Calculated properties

single NbOBr2 sheet adopting the NbOI2 crystal structure, ε_biaxial = +4%, optimised from a polar initial guess by LDA (remark: not checked against measurements) => 2D stress along the metal-oxygen chain axis (positive if tensile) 3.85 N/m, 2D stress along the halogen-bridged axis (positive if tensile) 2.72 N/m